Calculations on a Cl-for-C substitution in 4H-SiC (4H, hex. C site, net charge +3, 1E+20 defects/cc, 300 K, relaxation-time approx., excl. free-carrier scattering) with r2SCAN + T-matrix and Boltzmann transport (remark: this method missed its lab check on dopants that give free carriers; the defect's scattering is probably a little low) yield a vibrational frequency below which modes carry 50% of the phonon heat flux of 3.1 THz and a phonon mean free path Λ corresponding to a normalized cumulative thermal conductivity of 50% of 1400 nm.